Computed values

compound	system	method	remark	initial-state O 1s binding energy relative to the average for oxygen in the defect-free film [eV]	initial-state O 1s core-level binding energy shift relative to the same atom in the defect-free structure [eV]
amorphous InGaZnO4	O atom (bonded to 2 In and 1 Ga; 3.99 Å from the defect) at an O vacancy (charge 0; the missing O was bonded to 1 Ga and 3 Zn; nearest metals Ga at 1.5 Å, Zn at 1.5 Å, Zn at 2.6 Å, Zn at 2.7 Å and Ga at 3.6 Å)	r²SCAN	not checked against measurements; a learned potential made the glass; with the core hole its sign may differ	-0.09	-0.03